HSEsol gives rhombohedral Y2CoWO6 (space group #148) (same cell size and shape as Y2CoCrO6) a magnetic moment per atom of 0.30 μ_B/atom.
PBEsol+SOC gives orthorhombic KU2Te6 (space group #71) (+0.75% uniaxial deformation along [001]) a magnetic moment per atom of 0.35 μ_B/atom.